Q: What does DFT-LDA give for MgSSe4Zn4 (I-4m2)?
A: The theoretical Eg is 1.69 eV.

Task: estimate the HSE result for ordered InAs0.4Sb0.6 (Imm2) (-4.5% biaxial strain in the (001) plane, other dimensions held).
Answer: theoretical Eg 0.42 eV
In experiments on unstrained InAs0.4Sb0.6 (alloy, F-43m), the optical gap is 0.1 eV (298 K, approximate composition of gap minimum; may be raised by Moss-Burstein shift, optical absorption).